Simulation summary

a-InGaO (In:Ga = 1:1), Ga atom (bonded to 4 O; to 5 O without the defect; 2.22 Å from the defect) at an O vacancy with one H 3.4 Å away (charge -1; as H on metal; the missing O was bonded to 3 In and 1 Ga; the metals nearest to the vacant site are In at 1.5 Å, In at 2.0 Å, Ga at 2.2 Å, In at 3.3 Å and Ga at 3.6 Å); LAK on r2SCAN geometries (remark: such values missed their lab check; a learned potential made the glass; metals trap two of the electrons, and in HSE06 such forms are almost never as stable as charge +1); quadrupole interaction constant C_Q of the ⁷¹Ga nucleus 18.9 MHz
monoclinic HfO2 in P21/c, no. 14, Lu–Cu defect pair (Lu_Hf–Cu_i), charge -1, spin 1/2, about C1 symmetry, nucleus: O with 1 Cu at 1.96 Å, 2 Hf at 2.07 to 2.11 Å and 1 Lu at 2.22 Å, 1.96 Å from the atom with the most spin; HSE (remark: this charge is never the stable one); integrated p spin density inside the atomic PAW sphere 0.056 electrons
GaInZnO4 in R3m, no. 160, Na dopant on a Ga site (NaGa); DD-RSH-CAM (remark: the host's gap may be too wide); acceptor level (0/1-) above Ev 1.81 eV; acceptor level (0/1-) below Ec 2.68 eV
SiH(CH3)3* → Si(CH3)3* + H* on Mo(110) precovered with 4.5 N(CH3)2/nm², 1.12 nm² cell; harmonic transition-state theory on RPBE//rev-vdW-DF2 (remark: the layer rearranges into a higher form than its reference, and a lower one may exist; may be too fast, as any rise to the separated fragments isn't counted; the reactant is unbound in this method, so this means little); log10 of the forward rate coefficient in s⁻¹ at 200 °C -18.7; log10 of the forward rate coefficient in s⁻¹ at 300 °C -13.6; log10 of the forward rate coefficient in s⁻¹ at 400 °C -10.1
a single S adatom on Pd(111); transition-state theory on r2SCAN+rVV10 with PBEsol's prefactor (remark: this method missed its lab check on barriers; the slab's magnetism may be an artefact); adatom hop rate per path along the easy diffusion direction at 25 °C 2.5e+06 s⁻¹; adatom hop rate per path along the easy diffusion direction at 100 °C 4.8e+07 s⁻¹; adatom hop rate per path along the easy diffusion direction at 250 °C 1.4e+09 s⁻¹; adatom hop rate per path along the easy diffusion direction at 400 °C 9.1e+09 s⁻¹
NiSi in Pnma, no. 62, vacancy-mediated Pt diffusion, starting from Pt on Si's site and a vacancy of Si, whose lowest pair has Pt moved to Ni's site, axes b < a < c; optB86b-vdW on r2SCAN geometries (remark: not checked against measurements; activation energies built on it missed their lab check); energy barrier for migration parallel to [010] 1.42 eV; upper bound on the migration barrier for three-dimensional diffusion 1.86 eV; maximum saddle-point energy of the dopant-moving jumps, with the lowest dopant–vacancy pair as zero 1.42 eV
θ-TaN, vacancy-assisted diffusion of substitutional Mo on Ta sites, path: the lowest for long-range travel within one plane; GGA-PBEsol (remark: not checked against measurements); activation energy for migration 3.76 eV
a-InZnO (In:Zn = 5:1), H atom (neighbours In at 1.83 Å (which has 4 O), In at 2.20 Å (5 O); nearest O at 2.75 and 2.78 Å) at an O vacancy holding one H (charge +1; as H on metal; the missing O was bonded to 3 In; nearest metals In at 2.0 Å, In at 2.3 Å, In at 2.3 Å, Zn at 3.0 Å and In at 3.4 Å); r²SCAN (remark: such values missed their lab check, which had only other elements; a learned potential made the glass); C_Q (e²qQ/h) of ²H 0.045 MHz; asymmetry parameter η of the electric field gradient tensor 0.45